DFT results

Within HSE06@PBE, SnGeO4 in Cmmm is found to have a calculated Eg (direct) of 2.856 eV.